Calculated properties

Compound, Symmetry, Case, Theory, Remark, Result
Li2PtF6, P42/mnm, "(100) surface, 4.6 Å film", HSE06 hybrid DFT, -, IP 9.62 eV
TaNiP (010) surface, Pnma, 5.3 Å thin film, r2SCAN meta-GGA, -, density of states within about 0.2 eV of the Fermi energy 0.770 states/eV per atom
Rh₂NiIn₃, P3̄m1, -, r2SCAN meta-GGA, -, volume per atom 16.1 Å³ per atom
seligmannite CuPbAsS₃, -, "neutral hydrogen at an interstitial site, 24-atom simulation cell", SCAN+rVV10, -, net spin magnetic moment per cell 1 Bohr magnetons; maximum spin magnetic moment on a single atom 0.313 Bohr magnetons
KSrBrI₂, Cmcm, "neutral potassium on the strontium site, 30-atom supercell, elemental reference states", r2SCAN+rVV10, doubtful: it includes the strain energy of another functional's geometry, E_form 3.59 eV
Ni₂Cu₄Al₉, P3̄m1, "neutral vacant copper site (next to 8 Al and 3 Cu), 45-atom simulation cell", OFR2, -, density of states within about 0.4 eV of the Fermi energy 0.226 states/eV per atom
K₂Pb₂AsSb, P3m1, "neutral native antimony interstitial, 24-atom simulation cell", HSE06 hybrid DFT, -, computed highest occupied to lowest unoccupied eigenvalue gap 0.000 eV
cubic Laves phase YbRh₂, -, "neutral rhodium on the ytterbium site, 24-atom simulation cell", HSE06 hybrid DFT, doubtful, net spin magnetic moment per cell 5.714 Bohr magnetons
Zr₂TiNb₂N₅ (110) surface, I4mm, 4.4 Å thin film, HSE12s, doubtful: it includes the strain energy of another functional's geometry, surface energy 1.42 J/m^2
ordered YTe₀.₅Se₀.₅ (110) surface, P4mm, 5.8 Å thin film, DFT (PBEsol), -, mean nearest-neighbor separation 2.915 Å; slab thickness between the outermost nuclei 3.920 Å; shortest interatomic distance 2.814 Å
HfPd4Zn5, P4/mmm, "(110) surface, 8.7 Å film", HSE12, doubtful: it includes the strain energy of another functional's geometry, surface energy 1.38 J/m^2
Y₆Rh₅Ga (001) surface, Immm, 7.2 Å thin film, r2SCAN meta-GGA, -, surface energy 1.34 J/m^2